Simulation summary

Ag (space group Fm-3m, cubic), free-standing [110] NW (diameter 1.32 nm), 23 atoms per unit cell
functional: PBEsol + non-self-consistent spin-orbit coupling on rescaled r2SCAN geometries
density of states at the Fermi level: 0.275 states/(eV atom)

a-CaSi2, from a melt-quench simulation
functional: LDA on PBEsol geometries
remark: a learned potential made the glass
density of states at the Fermi level: 0.25 states/(eV atom)
energy above the R-3m crystal: 0.174 eV/atom

NiAl (space group Pm-3m, cubic), free-standing (100) nanofilm (thickness 0.72 nm), 5-atomic-layer slab, Al termination on both surfaces, ordered O overlayer adsorbed on the upper one at a coverage of 6.1 atoms/nm²
functional: RPBE on rescaled r2SCAN geometries
density of states at the Fermi level (per atom of the conductor): 0.617 states/(eV atom)

CoSi2 (space group Fm-3m), free-standing 4.91 nm thick (111) film, 48 atomic layers, both faces Si-terminated and cut 0.77 Å above the next Co layer
functional: PBEsol on rescaled r2SCAN geometries
density of states at the Fermi level: 0.395 states/(eV atom)

TaSi2 (space group P6222, hexagonal), randomly distributed O interstitials, c = 5.8/100 per lattice site
functional: r2SCAN on PBEsol geometries
remark: the interstitials may not be on their most stable site
density of states at the Fermi level: 0.30 states/(eV atom)

MoSi2 (space group I4/mmm, tetragonal), random distribution of Ge on the Si sublattice, concentration 9% on the silicon sublattice, 5.8 per 100 sites overall
functional: r2SCAN on PBEsol geometries
density of states at the Fermi level: 0.067 states/(eV atom)

TiN (space group Fm-3m, cubic), random distribution of Al on the Ti sublattice, concentration 12% on the titanium sublattice, 5.8 per 100 sites overall
functional: DFT (PBEsol)
density of states at the Fermi level: 0.37 states/(eV atom)

Al (space group Fm-3m, cubic), random distribution of Si on the Al sublattice, c = 12.0/100 per lattice site
functional: DFT (PBEsol)
density of states at the Fermi level: 0.41 states/(eV atom)

RuAl (space group Pm-3m, cubic), anti-site disordering, long-range order parameter S = 0.51, with 1 fully ordered and 0 fully disordered
functional: DFT (PBEsol)
remark: run without spin, though such a defect may be magnetic
density of states at the Fermi level: 0.60 states/(eV atom)
energy above the perfect crystal: 0.256 eV/atom

Al3Sc (space group Pm-3m, cubic), free-standing (100) nanofilm (thickness 1.02 nm), 5-atomic-layer slab, Al termination on both surfaces, ordered Cl overlayer adsorbed on the upper one at a coverage of 6 atoms/nm²
functional: PBEsol on rescaled r2SCAN geometries
density of states at the Fermi level (per atom of the conductor): 0.296 states/(eV atom)

Pt (space group Fm-3m), free-standing 1.76 nm thick (100) film, 9 atomic layers
functional: r2SCAN on rescaled PBEsol geometries
density of states at the Fermi level: 2.07 states/(eV atom)

CuAl2 (space group I4/mcm, tetragonal), free-standing (110) nanofilm (thickness 1.41 nm), atomic layers: 13, termination: Al on both faces, as-cut spacing to next Al layer: 1.35 Å
functional: PBEsol on rescaled r2SCAN geometries
density of states at the Fermi level: 0.376 states/(eV atom)

NiSi2 (space group Fm-3m, cubic), free-standing (111) nanofilm (thickness 0.93 nm), 9 atomic planes, both surfaces ending in Si 0.78 Å above the adjacent Ni plane as cut
functional: RPBE on rescaled r2SCAN geometries
density of states at the Fermi level: 0.412 states/(eV atom)

IrAl (space group Pm-3m, cubic), free-standing [110] NW (diameter 1.84 nm), 84-atom Al42Ir42 repeat unit
functional: RPBE on rescaled r2SCAN geometries
density of states at the Fermi level: 0.361 states/(eV atom)

Co (space group Fm-3m, cubic), free-standing (110) nanofilm (thickness 0.73 nm), thickness of 6 atomic planes
functional: RPBE on rescaled PBEsol geometries
density of states at the Fermi level: 1.07 states/(eV atom)

a-Rh80P20, from a melt-quench simulation
functional: r2SCAN on PBEsol geometries
remark: a learned potential made the glass
density of states at the Fermi level: 1.1 states/(eV atom)